Compound  Space group  Case  Method  Remark  Formation energy per atom [eV/atom]  experiment
TiTa  P-3m1  -  r²SCAN  -  0.16  -
CsKSnCl6  P42/mmc  -  GGA-PBEsol  -  -1.55  -
strontium sulfite  P21/m, No. 11  -  GGA-PBEsol  -  -2.28  SrSO3 (phase not stated): formation enthalpy -1177 kJ/mol (298 K)
CdZn2P2  P-42m, No. 111  -  GGA-PBEsol  -  0.09  -
NbW3S2Se6  P3m1, No. 156  -  LDA  doubtful: it includes the strain energy of another functional's geometry  -0.76  -
Zr2N2S  Immm, No. 71  -  revPBE  -  -1.71  -
Mn3PtAs  P-4m2, No. 115  -  r²SCAN  -  -0.15  -
ordered Zr0.25Ti0.75Si  Pmm2, No. 25  -  GGA-PBEsol  -  -0.60  -
ordered Sn0.125Ge0.875  P3m1, No. 156  -  GGA-PBE  -  0.04  -
ordered GaTe0.25Se0.5S0.25  P3m1, No. 156  P3m1 order with 12% unlike pairs  PBE+D4  doubtful: it includes the strain energy of another functional's geometry  -0.49  -
La2ScBiO6  Fm-3m, No. 225  -  GGA-PBE  doubtful: it includes the strain energy of another functional's geometry  -2.33  -
cubic perovskite strontium hafnium sulfide  -  -  MACE-MPA-0 (machine-learned potential)  -  -1.69  -
AlCu3  Pmm2  -  vdW-DF  doubtful: it includes the strain energy of another functional's geometry  -0.12  AlCu3 (phase not stated): formation enthalpy -16.8 kcal/mol (298 K)
MgAgN  F-43m, No. 216  -  GGA-PBE  -  0.25  -
ordered AlP0.4As0.6  R3m, No. 160  -  LDA  doubtful: it includes the strain energy of another functional's geometry  -0.51  -
CoPd3Si8  Pmmm, No. 47  -  r2SCAN+rVV10  doubtful: it includes the strain energy of another functional's geometry  -0.24  -